Computed values

bare cubic TaN(100), distorted, surface Ta atom (bonded to H and 5 N, and to Si of the adsorbate; 0.4 Å below the adsorbate-free surface's top heavy atom) beside reacted SiH3(NiPr2) (split into C6H16NSi (on N and Ta) and H (on Ta)), coverage 0.65 per nm² / r2SCAN+rVV10 (remark: the thin slab distorts; the surface is metastable, as it has a lower form; other products may be lower) / d(Ta–H) 1.78 Å / shortest Ta–N bond length 2.26 Å / Ta-N bond length (max) 2.47 Å / bond length between surface Ta and adsorbate Si 2.87 Å